formula	system	method	remark	net Al growth per cycle (100 °C) [atoms/nm²]	net Ni growth per cycle (100 °C) [atoms/nm²]
thermal ALD of NiAl on Al-terminated NiAl(100) from Ni(tmeda)Cl2, then AlCl3, then H2	doses: 10 Pa for 2 s then 100 Pa for 10 s then 100 Pa for 10 s, with 5 s purges, tmeda: tetramethylethylenediamine	a mean-field microkinetic model on optB88-vdW//rev-vdW-DF2 (worse than guessing on published processes)	this model missed its lab check; growth from the precursor alone may be false; the precursor already loosens a ligand as it lands; the model has no sink for the precursor's carbon, so any that stays limits growth; no growth of NiAl; that may be false, as this functional puts deposition too far uphill	0.00	0.00